{"formula": "tetragonal Mn-Fe-Pd compound MnFe2Pd3", "sg": "P4/mmm", "xc": "DFT (r2SCAN)", "remark": "not the ground state", "density of states within about 0.2 eV of the Fermi level [states/eV per atom]": 0.605, "spin polarisation near the Fermi level [%]": -60.24, "shear modulus (Hill average) [GPa]": 66.25, "Young's modulus (Hill average) [GPa]": 175.1, "elastic constant C11 [GPa]": 263.7, "elastic constant C12 [GPa]": 75.63}